Simulation summary

zincblende SiGe (F-43m)
functional: LDA
calculated band gap: 0.48 eV
measured: Si0.5Ge0.5 (alloy, amorphous): optical gap = 1.43 eV (film, hydrogenated a-Si,Ge:H, about 50 at.% Ge, magnetron sputtered, Tauc plot)